Calculated properties

[r2SCAN+rVV10] Al-doped polar orthorhombic HfO2 (Pca2₁) with Al on 12.5% of cation sites and charge-compensating vacancies on 3.12% of O sites, 0% biaxially strained (001) film, disorder represented by a single Hf28Al4O62 SQS, concerted polarization flip via Pbcm as the oxygens pass between cations from one side of their plane to the other (remark: a more distorted form of the stress-free polar phase is lower): V_TS per cation = 31.72 Å^3, theoretical bandgap (at the transition state) = 3.87 eV
[HSE] rhombohedral LaAlO3 (R-3c), interstitial Cu (remark: a further charge may be stable; a lower state may be missing; this method missed its lab check): q_max (stable charge states) = 3 e, lowest stable charge state = 0.00 e
[harmonic transition-state theory on r2SCAN+rVV10//rev-vdW-DF2] elementary step AlH(CH3)2* → Al(CH3)2* + H* on IrAl(110) (Al/Ir termination, Ir precoverage 15.6 nm⁻²), slab cell with a surface area of 1.02 nm² (remark: the same calculation in rev-vdW-DF2 missed its lab check on clean surfaces' barriers): log10 γ at 300 °C, γ = reaction probability per gas-surface collision = 0.0
[GGA-PBEsol] wurtzite-structure ZnS with 50% of its cation sites occupied by Mg, unstressed single-domain crystal, disorder represented by a single Zn24Mg24S48 quasirandom cell (remark: not checked against measurements): elastic stiffness constant C11 = 101 GPa, elastic stiffness constant C12 = 54 GPa, elastic stiffness constant C13 = 46 GPa, elastic stiffness constant C33 = 108 GPa, elastic stiffness constant C44 = 21 GPa
[PW6B95-D3(BJ)//ωB97X-D3(BJ)] vapor-phase conversion of Pt(CH3)2(CO)2 and CH3 into Pt(CH2)(CH3)(CO)2 and CH4 by an abstraction mechanism (remark: the same calculation in ωB97M-V missed its lab check on transition metals' reaction enthalpies): H(products) − H(reactants) at 298 K = -34.7 kJ mol⁻¹
[r2SCAN ΔSCF on r2SCAN+rVV10 geometries] pristine copper (100) substrate, O atom (bonded to H and C, and to 2 Cu of the surface) of intact adsorbed iPrOH, θ = 0.99 nm⁻²: E_B(O 1s) (E_F = 0, calibrated to one experimental line) = 533.37 eV
[harmonic transition-state theory on r2SCAN+rVV10//rev-vdW-DF2] reaction TaH(NH2)Cp2* → Ta(NH2)Cp2* + H* on N-terminated ε-TaN(10-11) (remark: the same calculation in rev-vdW-DF2 missed its lab check on barriers; an adsorbate's ring lies on the surface, and has nearly left its metal): log10 k_fwd (s⁻¹) at 200 °C = 4.6, log10 k_fwd (s⁻¹) at 300 °C = 6.2, log10 k_fwd (s⁻¹) at 400 °C = 7.4
[HSE] Si3N4 on the polar planes of GaN, N atom (bonded to 2 Si at 1.65 to 1.66 Å with an angle of 142°; 3.3 Å from the defect's centre; 2.1 Å into the amorphous Si3N4 from the interface at the N face (000-1) of GaN) at an N vacancy (charge +1; 5.3 Å into the amorphous Si3N4 from the interface at the N face (000-1) of GaN) in a stack (remark: one small model of the interface; includes a wider rearrangement of the stack; atoms move off their sites; a bond of the stack has broken): N IAO charge (ground state) = -1.16 e
[r2SCAN+rVV10] CuInP2S6-type monolayer of CuGaP2Se6, nonpolar reference, fully relaxed (remark: not checked against measurements): total energy referenced to the polar configuration = 65.67 meV per 10-atom cell
[DD-PBE0 on HSE06 geometries] 3C-carborundum (F-43m, No. 216), gold substituting for silicon, 3C polytype, charge -1, spin 1, about C3v symmetry, nucleus: C with 4 Si at 1.87 to 1.90 Å, 4.78 Å from the atom with the most spin, mean of 6 alike (remark: the ground state is unsure): ¹³C isotropic hyperfine parameter a_iso = 8.88 MHz, dipolar ¹³C hyperfine coupling constant T (A∥ = a_iso + 2T) = 1.77 MHz, atomic spin population (Voronoi partitioning) = 0.033 electrons
[DD-r2SCAN] AlN (aluminium nitride), complex formed by zirconium substituting for aluminum and zirconium substituting for aluminum, ground-state structure at each charge state q (remark: not checked against measurements): lowest eigenvalue of the elastic dipole tensor in charge state +1, with the Fermi level at the VBM (positive for lattice expansion) = 22.1 eV, middle eigenvalue of the elastic dipole tensor, charge state +1, E_F at the valence band maximum (positive for lattice expansion) = 26.7 eV, highest elastic dipole principal value for the defect with charge +1, Fermi level at the top of the valence band (expansion positive) = 27.1 eV
[LAK with a full core hole on r2SCAN geometries] amorphous ternary oxide containing gallium and zinc in a mole ratio of 1 to 2, O atom (of a hydroxyl; neighbours Ga at 1.88 Å (which has 4 O), Zn at 1.99 Å (4 O); H at 0.989 Å; 0.99 Å from the defect) at interstitial H (charge +1; as a hydroxyl; nearest metals Ga at 2.4 Å, Zn at 2.4 Å, Zn at 2.4 Å, Zn at 2.7 Å and Zn at 2.9 Å) (remark: such values missed their lab check; a learned potential made the glass; includes a lasting rearrangement of the glass): O K-edge absorption onset shift relative to the same atom without the defect = 1.89 eV, E_centroid(with defect) − E_centroid(without defect) for the same atom's O K-edge absorption = 1.03 eV
[HSE06 ΔSCF on r2SCAN geometries] a-InGaZnO (In:Ga:Zn = 3:2:1), O atom (of a hydroxyl; neighbours Zn at 2.20 Å (which has 4 O), In at 2.24 Å (6 O), In at 2.26 Å (5 O); H at 0.968 Å; 0.97 Å from the defect) at interstitial H (charge -1; as a hydroxyl; nearest metals In at 2.6 Å, Zn at 2.6 Å, In at 2.7 Å, Ga at 2.8 Å and Ga at 3.0 Å) (remark: a learned potential made the glass; it may ionize in a larger cell; metals trap two of the electrons, and in HSE06 such forms are almost never as stable as charge +1; without the cell's charged background, about 0.2 eV higher per unit of positive charge): E_B(O 1s) − ⟨E_B(O 1s, defect-free film)⟩ = 1.42 eV
[r²SCAN] missing O atom near the interface of a Si4O5N2 film on Si(001), 0.8 Å into the amorphous Si4O5N2 from interface 1, total charge 0, reaction: among the atoms of Si-Si + HF, a step that breaks F-H and forms Si-F and Si-H (remark: one path at one site in one model; a more direct path may be much lower; an end point may not be fully relaxed; may include a change elsewhere in the stack; more than one step, with one saddle converged; not checked against measurements): apparent activation energy relative to the separated neutral site and gas-phase HF = 0.41 eV
[r²SCAN] bulk GaAs (F-43m) in which 3.12% of the gallium sites are occupied by mercury (impurity density 6.9×10²⁰ cm⁻³), neutral dopants on a regular lattice, r2SCAN cell of the dopant-free crystal, SOC off (remark: not checked against measurements): VBM energy of the doped crystal relative to the pristine VBM, after alignment at the host cores = 0.148 eV, unfolded spectral weight of the valence band maximum = 89 %, Hg share of the VB edge = 4.7 %, conduction-band shift ΔE_c relative to the undoped crystal, aligned at the host cores = 0.042 eV, band-unfolding weight of the CBM state = 97 %, fraction of the conduction band edge state on mercury = 0.5 %
[HSE06 on r2SCAN geometries] amorphous ternary oxide containing indium and zinc in a mole ratio of 1 to 1, O atom (bonded to 1 In and 3 Zn at 1.96 to 2.11 Å), quenched structure 6, no defects (remark: such values missed their lab check; a learned potential made the glass): oxygen-17 quadrupolar coupling C_Q = 1.92 MHz
[r²SCAN] layered hexagonal AlN alloyed with In and Lu (4.17% and 4.17% of the cation sublattice, respectively), flat layers imposed, zero pressure, one Al44In2Lu2N48 SQS (remark: not checked against measurements): energy difference from the wurtzite phase, E − E_wurtzite = 242.5 meV per formula unit
[r²SCAN] amorphous Ga-Zn oxide (Ga:Zn = 1:1), O atom (bonded to 2 Ga and 1 Zn; 2.68 Å from the defect) at an O vacancy (charge 0; the missing O was bonded to 3 Ga; nearest metals Ga at 1.5 Å, Ga at 1.9 Å, Ga at 2.1 Å, Zn at 3.2 Å and Zn at 3.6 Å) (remark: not checked against measurements; a learned potential made the glass; includes a lasting rearrangement of the glass; with the core hole its sign may differ): initial-state O 1s core-level binding energy shift relative to the O average in the defect-free film = 0.35 eV, initial-state ΔBE(O 1s) vs. the same atom without the defect = 0.17 eV
[r²SCAN] a-InGaZnO (In:Ga:Zn = 4:1:1), In atom (with a share of the trapped electrons; neighbours O at 2.12, 2.19, 2.24 and 2.30 Å; nearest metal Zn at 2.99 Å; 5.56 Å from the defect) at interstitial H (charge -1; as a hydroxyl; nearest metals In at 2.4 Å, Ga at 2.5 Å, In at 2.5 Å, In at 2.6 Å and Zn at 2.7 Å) (remark: not checked against measurements; a learned potential made the glass; it may ionize in a larger cell; metals trap two of the electrons, and in HSE06 such forms are almost never as stable as charge +1; includes a lasting rearrangement of the glass; without the cell's charged background, about 0.2 eV higher per unit of positive charge; with the core hole its sign may differ): initial-state In 1s core-level binding energy shift relative to the In average in the defect-free film = 0.17 eV, initial-state ΔBE(In 1s) vs. the same atom without the defect = -0.15 eV
[PBEsol on rescaled r2SCAN geometries] WC (P-6m2), S trapped at a vacancy of C, S next to 6 W and 8 C, including the vacancy's formation, S taken from S2 gas, removed C referred to the pure element (remark: not checked against measurements): heat of solution without zero-point correction = -0.11 eV, ZPE-corrected solution energy (ZPE from r2SCAN) = -0.04 eV
[PBEsol on HSE06 geometries] β-gallia (C2/m, No. 12), complex formed by interstitial lithium and nitrogen substituting for oxygen, charge +1, spin 1/2, on the O site with 3 Ga at a mean 1.87 Å, about C1 symmetry, nucleus: Ga with 5 O at 1.94 to 2.13 Å and 1 N at 1.95 Å, 1.95 Å from the atom with the most spin (remark: the isotropic part lacks core polarization): gallium-69 contact hyperfine constant = -109 MHz, ⁶⁹Ga anisotropic hyperfine parameter b (A∥ = a + 2b) = 1.80 MHz
[RPBE on rescaled r2SCAN geometries] cubic Rh (metallic rhodium) (Fm-3m, No. 225), (111) cleavage through a layer of substitutional Cd on Rh sites, Cd coverage 4.0 atoms nm⁻² or 1 per 4 primitive 1×1 cells, no net cell charge, cleavage through a 2.19 Å interlayer gap (remark: the same calculation in r2SCAN missed its lab check; may be of another magnetic state): change in relaxed cleavage energy per cadmium atom (energy of segregation from the crystal to the cleaved surface, negative means embrittlement) = -1.17 eV, relative change in relaxed cleavage energy compared with the pristine crystal = -20.0 %
[r²SCAN] an O vacancy with added N near the interface of amorphous ZrO2 on amorphous SiO2, 1.2 Å into the amorphous ZrO2 from interface 1 (remark: one site in one model; the defect moves or rebonds away from this site; includes a wider rearrangement of the stack; an unsure charge correction; the same calculation in HSE06 missed its lab check): E(+5/+4) − E_V, with E_V of amorphous ZrO2 = 1.16 eV, E(+4/-1) − E_V, with E_V of amorphous ZrO2 = 1.70 eV
[r²SCAN] amorphous ternary oxide containing indium and gallium in a mole ratio of 1 to 1, O atom (bonded to 1 In and 2 Ga; to 2 In and 2 Ga without the defect; 3.32 Å from the defect) at interstitial H (charge -1; as a hydroxyl; nearest metals In at 2.4 Å, Ga at 2.4 Å, Ga at 2.5 Å, Ga at 2.8 Å and Ga at 3.1 Å) (remark: such values missed their lab check; a learned potential made the glass; it may ionize in a larger cell; metals trap two of the electrons, and in HSE06 such forms are almost never as stable as charge +1): oxygen-17 quadrupolar coupling C_Q = 4.12 MHz, asymmetry parameter of the nuclear quadrupole interaction = 0.53
[GGA-PBEsol] isolated Pt atom adsorbed on 1L-MoS2 at +3% biaxial strain (remark: the same calculation in r2SCAN+rVV10 missed its lab check on metal adatoms): adatom adsorption energy E_ads (gas-phase atom as zero, negative if bound) = -3.819 eV
[r2SCAN on r2SCAN+rVV10 geometries] β-Si3N4 (0001) facet functionalized with OH at 6.0/nm² and NH at 6.0/nm², O atom (bonded to N and Si of the surface; accepting an H bond from O) of adsorbed atomic O, θ = 0.67 nm⁻² (remark: the surface is metastable, as it has a lower form; a bond of the surface opens; less sure, as electrons probably drifted into a level that the hole pulls down): q_Bader(O) with the core hole (hole charge included) = -0.59 e, Bader electrons gained by the adsorbate upon core-hole creation (overestimates the charge transfer) = 0.58
[RPBE//rev-vdW-DF2] dissociation of Ni(cyclo[CCHCHCHCH])* into Ni* and cyclo[CCHCHCHCH]* on the Al-terminated Ni2Al3(10-11) surface (remark: the saddle is mainly another motion than the bond's breaking): forward barrier E_a,fwd, referenced to the adsorbed reactant = 1.59 eV
[GGA-PBEsol] Ni (Fm-3m), Nb migration by the vacancy mechanism, path: the lowest for long-range travel, on Ni's site, paired with a vacancy of Ni (remark: the same calculation in RPBE missed its lab check): migration volume (positive if pressure raises the barrier) = 1.9 Å^3, strain derivative of the migration barrier for biaxial strain in the (111) plane (tensile positive), minimum over orientations = -51 meV/%, highest slope of migration energy vs. tensile biaxial strain in the (111) plane among hop orientations = -25 meV/%, minimum strain derivative of the migration barrier over orientations, uniaxial stress along [100] (tensile strain positive) = -94 meV/%, maximum strain derivative of the migration barrier over orientations, uniaxial stress along [100] (tensile strain positive) = 54 meV/%
[HISS] O vacancy with added 2 H near the interface of SiO2 on the polar faces of 4H-SiC, d = 5.0 Å into a-SiO2 from interface 1, 4H-SiC(0001) Si face / a-SiO2 (remark: one site in one model; not checked against measurements): E_b relative to 2 free H atoms (positive if bound), at fixed charge q = 0 = 6.33 eV, binding energy (positive if bound) relative to 2 free H atoms (Fermi level at mid-gap of 4H-SiC) = 6.33 eV, binding energy (positive if bound) relative to 2 free H atoms (Fermi level at the CBM of 4H-SiC) = 6.33 eV
[rev-vdW-DF2] α-cristobalite SiO2(101) with a single-silanol density of 4.9 nm⁻², band of the O-H stretch of OH bonded to Hf (the 3rd highest in wavenumber of 3 such; one mode per cell) at the reacting site before the step Hf-O-H* + Zr(NMe2)4 → Hf-O-Zr(NMe2)3* + HNMe2 (earlier: HfCl4 binds at O-H and loses Cl as HCl, then H2O replaces the grafted group's Cl with OH, releasing HCl (three times)), 1.6 nm² per periodic cell (remark: such values missed their lab check in r2SCAN+rVV10): harmonic vibrational wavenumber ν̃ = 3683 1/cm
[r²SCAN] rutile GeO2 (P42/mnm) with F on 1.04% of the O sites (7.5×10²⁰ cm⁻³), periodic array of neutral dopants, at the undoped r2SCAN lattice (remark: the same calculation in HSE06 missed its lab check): relative shift in the optical (conductivity) effective mass caused by the spin–orbit interaction (undoped host, rigid-band model, matched electron concentration) = 0.0 %
[G0W0@ωB97X-D3(BJ)//ωB97X-D3(BJ)] gaseous GeMe(OH)2, name: dihydroxo(methyl)germanium (remark: not checked against measurements): ionization energy of occupied level 7, counted from the highest, degenerate levels grouped = 14.0 eV, ionization energy of occupied level 8, counted from the highest, degenerate levels grouped = 14.4 eV, ionization energy of occupied level 9, counted from the highest, degenerate levels grouped = 14.7 eV, ionization energy of occupied level 10, counted from the highest, degenerate levels grouped = 15.0 eV, ionization energy of occupied level 11, counted from the highest, degenerate levels grouped = 16.7 eV, ionization energy of occupied level 12, counted from the highest, degenerate levels grouped = 18.3 eV